Hg4S3Se (P3m1), Cl substituting for Se (site 2 of 2), 1 in 6; HSE06; theoretical gap between filled and empty levels: 0.000 eV